Computed values

CsCl-type CoSi was studied in PBEsol+DMFT, where its largest long-lived d-shell local moment in the paramagnetic state equals 0.260 μ_B, its largest instantaneous d-shell moment m_inst equals 1.313 μ_B and its quasiparticle mass renormalization equals 1.443.

Within PBEsol+DMFT, CoRhPt4 intermetallic in No. 65 is found to have a largest long-lived d-shell local moment in the paramagnetic state of 1.611 μ_B, a largest instantaneous d-shell moment m_inst of 1.936 μ_B and a quasiparticle mass renormalization of 2.310.

Within PBEsol+DMFT, Sn2TiTe2Se4 in No. 12 ((001) biaxial strain, ε = -1%) is found to have a largest long-lived d-shell local moment in the paramagnetic state of 0.108 μ_B, a largest instantaneous d-shell moment m_inst of 1.456 μ_B and a quasiparticle mass renormalization of 1.049.

Within PBEsol+DMFT, vanadium palladium silicide (VPd5Si) in No. 123 (keeping the TiPd5Si lattice) is found to have a largest long-lived d-shell local moment in the paramagnetic state of 2.089 μ_B and a largest instantaneous d-shell moment m_inst of 2.608 μ_B.

manganese nickel fluoride (MnNiF6) in No. 148 was studied in PBEsol+DMFT, where its largest long-lived d-shell local moment in the paramagnetic state equals 2.959 μ_B and its largest instantaneous d-shell moment m_inst equals 3.080 μ_B.

Within PBEsol+DMFT, Sr2CoPO6 in Fm-3m is found to have a largest long-lived d-shell local moment in the paramagnetic state of 3.725 μ_B and a largest instantaneous d-shell moment m_inst of 3.756 μ_B.

Within PBEsol+DMFT, manganese phosphide (Mn4P3) in No. 12 (at a pressure of 9 GPa) is found to have a largest long-lived d-shell local moment in the paramagnetic state of 1.902 μ_B and a largest instantaneous d-shell moment m_inst of 2.551 μ_B.

tungsten molybdenum nitride (W3MoN4) in No. 42 was studied in PBEsol+DMFT, where its largest long-lived d-shell local moment in the paramagnetic state equals 0.130 μ_B, its largest instantaneous d-shell moment m_inst equals 1.709 μ_B and its quasiparticle mass renormalization equals 1.038.

Within PBEsol+DMFT, iron sulfide (FeS) in No. 187 (at a pressure of 12 GPa) (remark: not the ground state) is found to have a largest long-lived d-shell local moment in the paramagnetic state of 1.115 μ_B, a largest instantaneous d-shell moment m_inst of 2.010 μ_B and a quasiparticle mass renormalization of 2.359.

Ir3TiAl4 in P2/m (on the lattice of Ir3CuAl4) was studied in PBEsol+DMFT, where its largest long-lived d-shell local moment in the paramagnetic state equals 0.141 μ_B, its largest instantaneous d-shell moment m_inst equals 1.576 μ_B and its quasiparticle mass renormalization equals 1.067.

TaCo intermetallic in No. 221 ((001) biaxial strain, ε = -3%) was studied in PBEsol+DMFT (remark: not the ground state), where its largest long-lived d-shell local moment in the paramagnetic state equals 0.595 μ_B, its largest instantaneous d-shell moment m_inst equals 1.528 μ_B and its quasiparticle mass renormalization equals 1.756.

Within PBEsol+DMFT, titanium yttrium nitride (Ti6Y2N) in No. 164 (at a pressure of 4.5 GPa) is found to have a largest long-lived d-shell local moment in the paramagnetic state of 0.162 μ_B, a largest instantaneous d-shell moment m_inst of 1.633 μ_B and a quasiparticle mass renormalization of 1.215.

Within PBEsol+DMFT, barium iron tin oxide (Ba3FeSn2O9) in No. 164 (at a pressure of 5 GPa) is found to have a largest long-lived d-shell local moment in the paramagnetic state of 3.886 μ_B and a largest instantaneous d-shell moment m_inst of 4.029 μ_B.

FeAgCu2 intermetallic in No. 119 was studied in PBEsol+DMFT, where its largest long-lived d-shell local moment in the paramagnetic state equals 2.564 μ_B and its largest instantaneous d-shell moment m_inst equals 2.713 μ_B.

Within PBEsol+DMFT, SrFeAlSe4 in P4/nbm (at 1 GPa) is found to have a largest long-lived d-shell local moment in the paramagnetic state of 3.242 μ_B and a largest instantaneous d-shell moment m_inst of 3.347 μ_B.

TiScBr6 in R-3 was studied in PBEsol+DMFT, where its largest long-lived d-shell local moment in the paramagnetic state equals 1.003 μ_B and its largest instantaneous d-shell moment m_inst equals 1.442 μ_B.

nickel vanadium oxide (NiVO4) in No. 74 was studied in PBEsol+DMFT, where its largest long-lived d-shell local moment in the paramagnetic state equals 0.929 μ_B and its largest instantaneous d-shell moment m_inst equals 1.426 μ_B.

RuCo4NiAl2 intermetallic in No. 166 was studied in PBEsol+DMFT, where its largest long-lived d-shell local moment in the paramagnetic state equals 0.853 μ_B, its largest instantaneous d-shell moment m_inst equals 1.605 μ_B and its quasiparticle mass renormalization equals 2.438.

Within PBEsol+DMFT, Ti3VO8 in Immm (-1.5% biaxial strain in the (100) plane) is found to have a largest long-lived d-shell local moment in the paramagnetic state of 0.984 μ_B and a largest instantaneous d-shell moment m_inst of 1.544 μ_B.

Within PBEsol+DMFT, niobium tantalum carbide (Nb4TaC5) in No. 87 is found to have a largest long-lived d-shell local moment in the paramagnetic state of 0.000 μ_B, a largest instantaneous d-shell moment m_inst of 1.653 μ_B and a quasiparticle mass renormalization of 1.046.

Within PBEsol+DMFT, VTe in Cmcm (-1% biaxial strain in the (001) plane) is found to have a largest long-lived d-shell local moment in the paramagnetic state of 2.731 μ_B and a largest instantaneous d-shell moment m_inst of 2.988 μ_B.

Mn3PO7 in No. 160 was studied in PBEsol+DMFT, where its largest long-lived d-shell local moment in the paramagnetic state equals 3.848 μ_B and its largest instantaneous d-shell moment m_inst equals 3.927 μ_B.

Within PBEsol+DMFT, NbFeBC in No. 129 (keeping the HfFeBC lattice) is found to have a largest long-lived d-shell local moment in the paramagnetic state of 1.099 μ_B, a largest instantaneous d-shell moment m_inst of 2.003 μ_B and a quasiparticle mass renormalization of 2.454.

Sc2Ni2Zn intermetallic in No. 71 ((010) biaxial strain, ε = -1.5%) was studied in PBEsol+DMFT, where its largest long-lived d-shell local moment in the paramagnetic state equals 0.032 μ_B, its largest instantaneous d-shell moment m_inst equals 0.985 μ_B and its quasiparticle mass renormalization equals 1.083.

Within PBEsol+DMFT, BaMn2Sn2 intermetallic in No. 139 is found to have a largest long-lived d-shell local moment in the paramagnetic state of 3.566 μ_B and a largest instantaneous d-shell moment m_inst of 3.692 μ_B.

rubidium copper indium fluoride (RbCuInF6) in No. 163 was studied in PBEsol+DMFT, where its largest long-lived d-shell local moment in the paramagnetic state equals 0.961 μ_B and its largest instantaneous d-shell moment m_inst equals 0.981 μ_B.

magnesium vanadium oxide (MgV2O5) in No. 63 (+2.4% strain along the [001] axis, no transverse cell relaxation) was studied in PBEsol+DMFT, where its largest long-lived d-shell local moment in the paramagnetic state equals 1.022 μ_B and its largest instantaneous d-shell moment m_inst equals 1.593 μ_B.

Within PBEsol+DMFT, Ti2CrIr2CuGa2 in No. 115 (ordered P-4m2 structure with 33% unlike-atom pairs) is found to have a largest long-lived d-shell local moment in the paramagnetic state of 0.758 μ_B, a largest instantaneous d-shell moment m_inst of 1.988 μ_B and a quasiparticle mass renormalization of 1.354.

Within PBEsol+DMFT, niobium antimonide (NbSb) in No. 198 is found to have a largest long-lived d-shell local moment in the paramagnetic state of 0.150 μ_B, a largest instantaneous d-shell moment m_inst of 1.758 μ_B and a quasiparticle mass renormalization of 1.128.

KFeAlH6 in P312 was studied in PBEsol+DMFT, where its largest long-lived d-shell local moment in the paramagnetic state equals 0.000 μ_B and its largest instantaneous d-shell moment m_inst equals 1.294 μ_B.

Within PBEsol+DMFT, V in Im-3m (+0.75% uniaxial strain along [111]) is found to have a largest long-lived d-shell local moment in the paramagnetic state of 0.331 μ_B, a largest instantaneous d-shell moment m_inst of 1.930 μ_B and a quasiparticle mass renormalization of 1.350.

CuO2F in No. 20 (keeping the AuO2F lattice) was studied in PBEsol+DMFT, where its largest long-lived d-shell local moment in the paramagnetic state equals 0.048 μ_B and its largest instantaneous d-shell moment m_inst equals 0.896 μ_B.